{"compound": "aminated monoclinic HfO2(001) with 3.8 bridging NH2 and 3.8 bridging OH per nm²", "system": "band of the O-H stretch of hydrogen-bonded OH bonded to two Hf (3 modes per cell) at the reacting site before the step N-H* + MoO2Cl2 → N-MoO2Cl* + HCl, in-plane cell area of 1.1 nm²", "method": "r²SCAN+rVV10", "remark": "such values missed their lab check in r2SCAN+rVV10", "harmonic wavenumber (intensity-weighted mean) [cm-1]": 3069, "harmonic wavenumber with D in place of H [cm-1]": 2240}
{"compound": "chlorine substituting for oxygen in amorphous indium gallium oxide with In:Ga = 1:2", "system": "EF − E_CBM = 0, vs. ½Cl2 and ½O2", "method": "HISS", "remark": "a learned potential made the glass; not checked against measurements", "standard deviation over sites of the formation energy (charge +1) [eV]": 0.69}
{"compound": "3-atom Mn cluster on the bare, p(2×2)-reconstructed Si(100) surface with buckled dimers", "system": "lowest-energy flat-lying configuration", "method": "r²SCAN+rVV10", "remark": "an atom lies within the surface; the flat form isn't level", "shortest Mn-Mn distance within the cluster [Å]": 2.72, "shortest distance to a surface Si atom [Å]": 2.46, "net Bader charge on the cluster [e]": 1.68, "net Hirshfeld spin moment on the cluster [μB]": 3.9, "adhesion energy against the free cluster frozen in this shape (positive if bound) [eV]": 7.46}
{"compound": "CF adsorbed on the clean anatase TiO2(101) surface", "system": "undissociated, 0.86 molecules/nm²", "method": "rev-vdW-DF2//r²SCAN+rVV10", "remark": "not checked against measurements; a self-trapped state could be lower; the gap nearly closes, so it's sensitive to the cell and method; at best metastable, as a reacted form is lower in r2SCAN+rVV10; a bond of the surface opens", "adsorption energy (negative if bound) [eV]": -3.12}
{"compound": "O-vacancy defect in amorphous SnO2", "method": "DD-PBE0", "remark": "a learned potential made the glass; not checked against measurements", "standard deviation over sites of the lowest single-hop barrier (charge +2, the vacancy moves) [eV]": 0.43}
{"compound": "oxidative addition reaction RhH(CO)3 + GeH4 → RhH2(GeH3)(CO)3 in the gas phase", "method": "collision-limit rate theory on PW6B95-D3(BJ)//ωB97X-D3(BJ)", "remark": "the same calculation in ωB97M-V missed its lab check on rates; no saddle was found, and the real rate may be far lower; may be far slower at low pressure", "log10 of an upper bound on the rate constant in cm³ molecule⁻¹ s⁻¹ (100 °C, high-pressure limit)": -9.5, "log10 of an upper bound on the rate constant in cm³ molecule⁻¹ s⁻¹ (200 °C, high-pressure limit)": -9.6, "log10 of an upper bound on the rate constant in cm³ molecule⁻¹ s⁻¹ (300 °C, high-pressure limit)": -9.8, "log10 of an upper bound on the rate constant in cm³ molecule⁻¹ s⁻¹ (400 °C, high-pressure limit)": -10.2}
{"compound": "gas-phase dissociative ionization e⁻ + TeMe(OtBu) → Te(OtBu)⁺ + CH3 + 2 e⁻", "method": "r²SCAN-D4//ωB97X-D3(BJ)", "remark": "not checked against measurements", "thermochemical threshold energy at 0 K [eV]": 9.83}
{"compound": "In-Ga-Zn oxide (amorphous, 1:3:6 metal atomic ratio)", "system": "Ga atom (bonded to 4 O; 3.12 Å from the defect) at interstitial H (charge -1; as H on metal; nearest metals Zn at 1.6 Å, In at 2.2 Å, Zn at 2.6 Å, Ga at 2.7 Å and Ga at 3.1 Å)", "method": "r²SCAN", "remark": "not checked against measurements; a learned potential made the glass; usually not the lowest form at this charge; includes a lasting rearrangement of the glass; without the cell's charged background, about 0.2 eV higher per unit of positive charge; with the core hole its sign may differ", "initial-state Ga 1s binding-energy shift (relative to its element's mean in the defect-free film) [eV]": 0.29, "initial-state Ga 1s binding-energy shift (relative to the same atom without the defect) [eV]": 0.01}
{"compound": "the transition state of the gas-phase reaction MoH2Cp2 + Si(OOH)(OSiH3)3 → MoH(OOSi(OSiH3)3)Cp2 + H2", "system": "singlet path; second reactant: a molecular model of a hydroperoxide; surface modeled: silica", "method": "ωB97X-D3(BJ)", "remark": "another of the model's groups binds in the highest saddle, which may lie too low", "magnitude of the imaginary frequency [cm-1]": 519, "Mo-H distance (additional bond between the two reactants) [Å]": 2.46, "Mo-H Mayer bond order (additional bond between the two reactants)": 0.17, "total Hirshfeld charge on the first reactant's atoms [e]": 0.64}
{"compound": "Si-O cleavage by aqueous HF/H3PO4 in a Si(OSiH3)3-OSiH3 cluster representing SiO2", "system": "microsolvated by 3 additional H2O, c(preassociated etchant) = 1 mol/L, associative path", "method": "PBE0-D3(BJ)/SMD//B3LYP-D4", "remark": "this method missed its lab check", "Gibbs energy of the product complex relative to the separated reactants (25 °C) [kJ/mol]": 29.2}
{"compound": "MgO", "space_group": "No. 225", "system": "Sc–H defect pair (Sc_Mg–H_i), lowest-energy configuration for each charge state", "method": "HSE06", "remark": "not checked against measurements", "change in formation energy at a hydrostatic volume change of -1.5% (charge 0) [meV]": 179, "change in formation energy at a hydrostatic volume change of +1.5% (charge 0) [meV]": -173, "change in formation energy at -2% biaxial strain in the (001) plane in the most favourable orientation (charge 0) [meV]": 298, "change in formation energy at +2% biaxial strain in the (001) plane in the most favourable orientation (charge 0) [meV]": -337, "change in formation energy at -1% strain under uniaxial stress along [110] in the most favourable orientation (charge 0) [meV]": 74, "change in formation energy at +1% strain under uniaxial stress along [110] in the most favourable orientation (charge 0) [meV]": -79}
{"compound": "bixbyite Y2O3", "system": "Ge–O defect pair (Ge_Y–O_i), charge +2, spin 1/2, on the Y site with 6 O at a mean 2.28 Å, about C1 symmetry, nucleus: Y with 7 O at 2.23 to 2.54 Å, 2.26 Å from the atom with the most spin", "method": "PBEsol on HSE06 geometries", "net spin on the atom (in its Voronoi cell) [electrons]": -0.009}
{"compound": "In-Ga-Zn oxide (amorphous, 2:1:1 metal atomic ratio)", "system": "O atom (bonded to 4 In; 3.75 Å from the defect) at interstitial H (charge -1; as a hydroxyl; nearest metals Zn at 2.6 Å, In at 2.7 Å, In at 3.0 Å, In at 3.1 Å and In at 3.1 Å)", "method": "r²SCAN", "remark": "such values missed their lab check; a learned potential made the glass; metals trap two of the electrons, and in HSE06 such forms are almost never as stable as charge +1; includes a lasting rearrangement of the glass", "quadrupole coupling C_Q of ¹⁷O [MHz]": 1.23, "field-gradient asymmetry η": 0.32}
{"compound": "a Si dangling bond (backed by two C and one N) with added OH near the interface of nitrided SiO2 on 4H-SiC(11-20)", "system": "0.7 Å into the 4H-SiC from interface 1", "method": "r²SCAN", "remark": "one site in one model; the site was built around H, so may be tight; a lower structure may be missing; its depth differs with its charge; not checked against measurements", "binding energy (positive if bound) relative to a free OH radical (charge 0 before and after) [eV]": 5.63, "binding energy (positive if bound) relative to a free OH radical (Fermi level at the VBM of 4H-SiC) [eV]": 4.71, "binding energy (positive if bound) relative to a free OH radical (Fermi level at mid-gap of 4H-SiC) [eV]": 5.63, "binding energy (positive if bound) relative to a free OH radical (Fermi level at the CBM of 4H-SiC) [eV]": 5.39}
{"compound": "initially bare Mo(100), then modified (added Cl: 1.3 per nm²)", "system": "recoil ejection of Cl from the surface, kick along the outward normal to the Cl atom, which has 2 Cl-Mo bonds to the surface and is outermost, 0.79 nm² cell at 0 K", "method": "r²SCAN molecular dynamics", "remark": "this method missed its lab check on differences between elements' cohesive energies; the fragment may still share charge with the slab where its flight was stopped; from the kinematics of one elastic head-on hit from behind, so not a sputtering threshold", "minimum He ion energy to give the threshold recoil [eV]": 13.0, "minimum Ne ion energy to give the threshold recoil [eV]": 5.13, "minimum Ar ion energy to give the threshold recoil [eV]": 4.76, "minimum Kr ion energy to give the threshold recoil [eV]": 5.67, "minimum Xe ion energy to give the threshold recoil [eV]": 7.08, "minimum electron energy to give the threshold recoil [keV]": 71.6}
{"compound": "amorphous Al2O3 with 7.2 F per nm²", "system": "etch step HBr(g) → Br (on 1 Al) + H (on 1 O), with the surface's O-Al and O-Al parted (HBr splitting its H-Br bond, starting over Al and O), 1.11 nm² cell", "method": "rev-vdW-DF2//r²SCAN+rVV10", "remark": "not checked against measurements; one patch of a glass that a learned potential made; the surface is metastable, as it has a lower form", "adsorption energy before reaction (negative if bound) [eV]": -0.61}